chalcopyrite CdSnAs2, (110) in-plane biaxial strain of -0.8% / MACE-MPA-0+D3(BJ) (machine-learned potential) (remark: without LO-TO splitting) / top optical phonon: 223 cm-1
Rh3Ag in Cmmm / r2SCAN+D3(BJ) / volume: 14.3 Å³/atom